Computed values

| formula | space group | theory | result |
|---|---|---|---|
| EuO₆SbTi | P312 | r2SCAN meta-GGA | Sb quadrupolar coupling magnitude 32.3 MHz; highest zero-field quadrupole resonance frequency of the Sb nuclei 9.68 MHz; electric field gradient V$_{zz}$ at O 6.40 ×10²¹ V/m²; oxygen electric field gradient (EFG) asymmetry parameter 0.54; O quadrupolar coupling magnitude 3.96 MHz; highest zero-field quadrupole resonance frequency of the O nuclei 1.13 MHz |
| LaPd$_{4}$S$_{2}$ | P4$_{2}$/mnm | r2SCAN meta-GGA | S quadrupolar coupling magnitude 15.3 MHz; highest zero-field quadrupole resonance frequency of the S nuclei 7.65 MHz |
| Na6OSe2 | P-3m1 | r2SCAN meta-GGA | O quadrupolar coupling magnitude 2.29 MHz; highest zero-field quadrupole resonance frequency of the O nuclei 0.686 MHz; electric field gradient V$_{zz}$ at Se 0.33 ×10²¹ V/m²; selenium electric field gradient (EFG) asymmetry parameter 0.00 |
| HfZr$_{2}$Sb$_{3}$ | Cmcm | r2SCAN meta-GGA | Zr quadrupolar coupling magnitude 10.8 MHz; highest zero-field quadrupole resonance frequency of the Zr nuclei 2.95 MHz |
| La$_{4}$Bi$_{2}$Sb | I-42d | r2SCAN+rVV10 | Bi quadrupolar coupling magnitude 153 MHz; highest zero-field quadrupole resonance frequency of the Bi nuclei 25.4 MHz; electric field gradient V$_{zz}$ at Sb 8.14 ×10²¹ V/m²; antimony electric field gradient (EFG) asymmetry parameter 0.00; Sb quadrupolar coupling magnitude 107 MHz; highest zero-field quadrupole resonance frequency of the Sb nuclei 32.1 MHz |
| CaY$_{3}$Co | C2/m | r2SCAN meta-GGA | Co quadrupolar coupling magnitude 29.0 MHz; highest zero-field quadrupole resonance frequency of the Co nuclei 5.89 MHz |
| ZrNi$_{2}$Al$_{3}$ | P6/mmm | r2SCAN meta-GGA | Ni quadrupolar coupling magnitude 5.24 MHz; highest zero-field quadrupole resonance frequency of the Ni nuclei 2.62 MHz; electric field gradient V$_{zz}$ at Al 1.86 ×10²¹ V/m²; aluminum electric field gradient (EFG) asymmetry parameter 0.70; Al quadrupolar coupling magnitude 6.58 MHz; highest zero-field quadrupole resonance frequency of the Al nuclei 1.83 MHz |
| LaAs$_{2}$P$_{3}$ | P2$_{1}$/m | r2SCAN meta-GGA | As quadrupolar coupling magnitude 212 MHz; highest zero-field quadrupole resonance frequency of the As nuclei 112 MHz |
| Pd$_{2}$Pt$_{3}$Cu$_{2}$ | C2/m | r2SCAN meta-GGA | Cu quadrupolar coupling magnitude 7.81 MHz; highest zero-field quadrupole resonance frequency of the Cu nuclei 3.96 MHz |
| (ClO2)NbF6 | Pmmn | r2SCAN+rVV10 | Cl quadrupolar coupling magnitude 39.6 MHz; highest zero-field quadrupole resonance frequency of the Cl nuclei 19.9 MHz; electric field gradient V$_{zz}$ at O -15.6 ×10²¹ V/m²; oxygen electric field gradient (EFG) asymmetry parameter 0.36; O quadrupolar coupling magnitude 9.66 MHz; highest zero-field quadrupole resonance frequency of the O nuclei 2.83 MHz |
| SrCuSbOSe$_{2}$ | P2$_{1}$/m | r2SCAN meta-GGA | Cu quadrupolar coupling magnitude 8.12 MHz; highest zero-field quadrupole resonance frequency of the Cu nuclei 4.41 MHz; electric field gradient V$_{zz}$ at Sb -25.5 ×10²¹ V/m²; antimony electric field gradient (EFG) asymmetry parameter 0.17; Sb quadrupolar coupling magnitude 335 MHz; highest zero-field quadrupole resonance frequency of the Sb nuclei 100 MHz |
| BiCuSnS$_{4}$ | Imma | r2SCAN meta-GGA | Cu quadrupolar coupling magnitude 10.0 MHz; highest zero-field quadrupole resonance frequency of the Cu nuclei 5.16 MHz; electric field gradient V$_{zz}$ at Sn -6.05 ×10²¹ V/m²; tin electric field gradient (EFG) asymmetry parameter 0.29 |
| NaPdHg | Imma | r2SCAN meta-GGA | Pd quadrupolar coupling magnitude 131 MHz; highest zero-field quadrupole resonance frequency of the Pd nuclei 38.7 MHz |
| BiSc$_{6}$O$_{12}$ | R-3 | r2SCAN meta-GGA | Sc quadrupolar coupling magnitude 18.0 MHz; highest zero-field quadrupole resonance frequency of the Sc nuclei 3.54 MHz |
| Cs2ReBr2Cl4 | I4/mmm | r2SCAN+rVV10 | Re quadrupolar coupling magnitude 305 MHz; highest zero-field quadrupole resonance frequency of the Re nuclei 91.6 MHz; electric field gradient V$_{zz}$ at Br 32.4 ×10²¹ V/m²; bromine electric field gradient (EFG) asymmetry parameter 0.00; Br quadrupolar coupling magnitude 242 MHz; highest zero-field quadrupole resonance frequency of the Br nuclei 121 MHz |
| Rb3Na3CaBr8 | R-3m | r2SCAN+rVV10 | Na quadrupolar coupling magnitude 0.450 MHz; highest zero-field quadrupole resonance frequency of the Na nuclei 0.227 MHz; electric field gradient V$_{zz}$ at Ca 0.54 ×10²¹ V/m²; calcium electric field gradient (EFG) asymmetry parameter 0.00; Ca quadrupolar coupling magnitude 0.528 MHz; highest zero-field quadrupole resonance frequency of the Ca nuclei 0.113 MHz |
| CsRbNpO$_{4}$ | I4mm | r2SCAN+U | Rb quadrupolar coupling magnitude 3.10 MHz; highest zero-field quadrupole resonance frequency of the Rb nuclei 1.55 MHz |
| Ca$_{2}$PdGe | P2$_{1}$/m | r2SCAN meta-GGA | Ge quadrupolar coupling magnitude 17.4 MHz; highest zero-field quadrupole resonance frequency of the Ge nuclei 2.87 MHz |
| chalcopyrite lithium gallium telluride | - | r2SCAN+rVV10 | Ga quadrupolar coupling magnitude 1.75 MHz; highest zero-field quadrupole resonance frequency of the Ga nuclei 0.874 MHz; electric field gradient V$_{zz}$ at Te -38.6 ×10²¹ V/m²; tellurium electric field gradient (EFG) asymmetry parameter 0.75 |
| C$_{2}$H$_{20}$CuLi$_{2}$N$_{6}$O$_{22}$P$_{6}$ | P-1 | r2SCAN+U+rVV10 | Cu quadrupolar coupling magnitude 120 MHz; highest zero-field quadrupole resonance frequency of the Cu nuclei 67.8 MHz; electric field gradient V$_{zz}$ at C 2.78 ×10²¹ V/m²; carbon electric field gradient (EFG) asymmetry parameter 0.06 |
| La$_{2}$Pd$_{3}$Zn$_{4}$Ga | P-4m2 | r2SCAN meta-GGA | Ga quadrupolar coupling magnitude 23.7 MHz; highest zero-field quadrupole resonance frequency of the Ga nuclei 11.8 MHz |
| Ba$_{3}$In$_{2}$Ga$_{2}$ | Immm | r2SCAN meta-GGA | Ga quadrupolar coupling magnitude 20.6 MHz; highest zero-field quadrupole resonance frequency of the Ga nuclei 10.8 MHz |
| Sc$_{3}$NiRu$_{2}$In$_{3}$ | P-62m | r2SCAN meta-GGA | Ni quadrupolar coupling magnitude 15.0 MHz; highest zero-field quadrupole resonance frequency of the Ni nuclei 7.49 MHz; electric field gradient V$_{zz}$ at Ru 4.31 ×10²¹ V/m²; ruthenium electric field gradient (EFG) asymmetry parameter 0.00; Ru quadrupolar coupling magnitude 47.9 MHz; highest zero-field quadrupole resonance frequency of the Ru nuclei 14.4 MHz |
| CrMn2Rh9 | P4/mmm | r2SCAN meta-GGA | Mn quadrupolar coupling magnitude 5.86 MHz; highest zero-field quadrupole resonance frequency of the Mn nuclei 1.76 MHz |